First-principles data

transition-state theory on optB88-vdW//r2SCAN+rVV10 run on clean copper (111) surface, reaction [CH3S]* + Ru(tmm)(CO)3 → [CH3S]Ru(tmm)(CO)2* + CO (Ru(tmm)(CO)3 = tricarbonyl(trimethylenemethane)ruthenium) at a full inhibitor layer of methanethiol (bound by MeSH → CH3S* + ½ H2; 6.1 per nm²), cell footprint 1.48 nm², gas pressure set to 10 Pa (remark: not checked against measurements; an unconfirmed saddle; with estimated vibrations) finished: log10 of the net rate per site in s⁻¹ at 150 °C, ignoring competing reactions = -16.7, log10 of the net rate per site in s⁻¹ at 250 °C, ignoring competing reactions = -13.7, log10 of the net rate per site in s⁻¹ at 350 °C, ignoring competing reactions = -11.7